Simulation summary

crystal; space group; case; functional; remark; magnetic moment [μ_B/atom]; experiment
Ti5CrSe6; P-31m; -; PBEsol; -; 0.14; -
Mn2Au3; #139; -; PBEsol+SOC; not the ground state; 1.61; -
IrCo7; Fm-3m; on the lattice of IrRh7; HISS; doubtful: the run may have ended in a false, metastable or unconverged electronic or spin state; 1.94; -
GdOH; #129; -; HSE06; -; 2.33; -
Mn2Fe3; Fmmm; -; AM05; -; 1.62; -
CoC2N2S2; C2/m; at 1 GPa; r2SCAN+rVV10; -; 0.43; -
Mg3Zn3Y4Mn2; I4/mmm; -; HSE06; -; 0.67; -
AlTi3Co4; #229; keeping the Co4Ti3Fe lattice; optB88-vdW; -; 0.24; -
NiCr4AgS8; #216; -; r2SCAN; doubtful; 0.65; -
ScFeF6; #148; -; HSE06; doubtful; 0.62; -
Co2As2O7; #12; under 15 GPa pressure; mBEEF; doubtful: the cell isn't fully relaxed; 0.55; -
VWS3Se; #156; -; LDA; -; 0.00; -
VC2; #191; keeping the VB2 lattice; AM05; -; 0.00; -
SnNi2Er2; #71; -; PBEsol; not the ground state; 1.04; -
L12 Ni3Mn; -; uniaxial strain ε = +2% along [001]; HSE06; -; 1.47; unstrained Ni3Mn (Cu3Au type, Pm-3m): saturation moment per atom 1.1 μB (0 K, ordered state)
Ni2PtCoFe2; #99; under biaxial strain of -2.4% in the (110) plane, other dimensions fixed; HISS; doubtful: it relaxed to a cell whose proportions differ from the given one's by over 8%; 1.77; -
Ti6Al2C; Fm-3m; -; WC; -; 0.15; -
Ni2Pt7; #162; -; PBEsol; -; 0.36; -
TaCrBa2SO5; #107; -; PBEsol; not the ground state; 0.30; -
PtRu3Gd2; #166; -; PBEsol+U+SOC; -; 2.30; -
PdPtFe2; #123; +0.8% biaxial strain parallel to (001); HSE06; -; 1.87; -
K3Co2BiO6; C2/m; -; HSE06; not the ground state; 0.50; -
InAl2Co4Ge; #47; -; PBEsol+SOC; -; 0.21; -
hexagonal CoMnGe; #194; +2.4% biaxial strain parallel to (10-10); PBEsol; -; 0.98; unstrained CoMnGe (Ni2In type, P63/mmc): saturation moment per atom 0.9 μB
NaLi2Fe3O6; C2/m; -; HSE06; -; 1.25; -
NiIr2; P-3m1; -; r2SCAN; -; 0.20; -
Na2MnSnI6; R3; -; B1WC; -; 0.50; -
HfCrSi2C4; P3m1; -; MS-PBEl; -; 0.25; -
Mn2Pb2S3Te; #6; -; LDA; not the ground state; 1.25; -
VAgCuBaS4; #5; -; HSE12; -; 0.12; -
CrO2; Pa-3; -; r2SCAN; -; 0.67; CrO2 (P42/mnm): saturation moment per atom 0.69 μB (0 K)
PdFeMn2; #25; under 4 GPa pressure; r2SCAN; -; 2.80; -